DFT results

## rhombohedral Ca$_2$AgPt$_3$ (R-3m)
r²SCAN results
formation energy: -0.8 eV per atom

## rhombohedral AgYS$_2$ (R3m)
HSE06 results
onset of strong absorption (10 per μm): 3.639 eV
reflectance at 589 nm: 18.32 %
refractive index at 589 nm: 2.497
extinction coefficient at 589 nm: 0.000
refractive index at 193 nm: 2.400
extinction coefficient at 193 nm: 1.091

## trigonal KAcFeH$_6$ (P3m1)
DD-r2SCANH results
calculated band gap: 3.3 eV

## rhombohedral RbRuO$_3$ (R-3m)
SevenNet-l3i5 (machine-learned potential) results
shear modulus (Hill average): 17.99 GPa
Young's modulus (Hill average): 48.62 GPa
Poisson's ratio (Hill average): 0.351
longitudinal speed of sound in a polycrystal: 3.984 km/s
transverse speed of sound in a polycrystal: 1.910 km/s
elastic Debye temperature: 254.8 K

## monoclinic Sr$_3$Zn$_2$P$_4$ (C2/m)
r²SCAN results
volume: 23 Å³ per atom

## W3Pb (Pm-3n)
AM05 results
density of states within about 0.2 eV of the Fermi level: 0.593 states/eV per atom

## Fe2Co2Ga (R-3m)
PBEsol results
remark: without LO-TO splitting
highest zone-center phonon: 281 cm⁻¹

## monoclinic Na$_2$InNiF$_8$ (P2/m)
rev-vdW-DF2 results
largest spin moment on one atom: 0.792 μB

## monoclinic LiAlSiGeO$_6$ (P2), under biaxial strain of +1% in the (010) plane
PBEsol results
electron effective mass: 0.52 electron masses

## hexagonal Y$_3$MnAl$_3$Ga$_2$ (P-62m)
MS2 results
density of states within about 0.2 eV of the Fermi level: 0.412 states/eV per atom
spin polarisation near the Fermi level: -44.34 %
largest spin moment on one atom: 3.014 μB

## tetragonal Mg$_4$CoCu$_3$ (P4/mmm)
SevenNet-0 (machine-learned potential) results
shear modulus (Hill average): 27.39 GPa
Young's modulus (Hill average): 73.30 GPa
elastic constant C11: 126.3 GPa
elastic constant C12: 31.87 GPa
elastic constant C13: 67.01 GPa
elastic constant C33: 94.46 GPa

## tetragonal TiNb$_2$PtCu$_6$ (P4mm)
AM05 results
density of states within about 0.2 eV of the Fermi level: 0.785 states/eV per atom

## orthorhombic Al$_4$CO$_4$ (Cmc2$_1$)
LDA results
calculated band gap: 3.8 eV

## YAlTa2O8 (P2)
MACE-MPA-0 (machine-learned potential) results
remark: without LO-TO splitting
highest zone-center phonon: 794 cm⁻¹

## Mo2IrO6 (P-3m1), at 10 GPa
r²SCAN results
remark: not the ground state
density of states within about 0.2 eV of the Fermi level: 0.172 states/eV per atom
spin polarisation near the Fermi level: -15.43 %
largest spin moment on one atom: 1.381 μB

## CrRu2Rh6 (C2/m)
HSE06 results
density of states within about 0.2 eV of the Fermi level: 0.748 states/eV per atom

## trigonal Sn$_5$Pb$_4$Si$_3$ (P3m1)
r²SCAN results
volume: 33 Å³ per atom

## cubic K$_9$NTe$_3$ (Pm-3m)
PBEsol results
shear modulus (Hill average): 7.89 GPa
Young's modulus (Hill average): 20.37 GPa
elastic constant C11: 27.19 GPa
elastic constant C12: 10.76 GPa
elastic constant C44: 7.68 GPa

## cubic CmPt$_2$ (Fd-3m), uniaxial strain ε = +0.5% along [111]
HSE06 results
magnetic moment: 2.4 μB per atom

## orthorhombic CdZn$_4$SeTe$_4$ (Imm2)
SG4 results
transverse speed of sound in a polycrystal: 1.922 km/s
elastic Debye temperature: 211.2 K

## orthorhombic CaB$_4$O$_7$ (Cmcm), under biaxial strain of +2.4% in the (001) plane
PBEsol results
electron effective mass: 0.69 electron masses

## rhombohedral AgF$_2$H (R-3m), under biaxial strain of +1% in the (0001) plane
PBEsol results
volume: 14 Å³ per atom

## monoclinic La$_8$Bi$_2$Te$_4$SeS (C2/m)
PET-OMat-S (machine-learned potential) results
formation energy: -1.6 eV per atom

## orthorhombic BaPdF$_5$ (Immm)
r²SCAN results
longest distance from Ba to its first shell of neighbours: 2.600 Å